HSE06 (relaxed in HSE06) gives a V_O–2H complex in amorphous InGaZnO4 (quench rate 3 K/ps) (remark: a learned potential made the glass; not checked against measurements; in r2SCAN it would probably ionise first at some sites) a site-to-site SD of min. single-hop barrier (2 metal-bound H → H2, charge 0) of 0.29 eV.